Q: What does PBEsol give for orthorhombic Pt3Ag in #65?
A: The longest distance from Pt to its first shell of neighbours is 2.794 Å.